First-principles data

low quartz (silicon dioxide), C-on-Si substitution next to an interstitial H atom, charge +1, atom: C with 3 O at 1.28 to 1.29 Å, part of the defect / PBEsol ΔSCF on r2SCAN geometries (remark: such values missed their lab check; less sure, as charge may have moved towards the hole) / C 1s core-level shift with respect to C_Si in the 0 charge state: 0.91 eV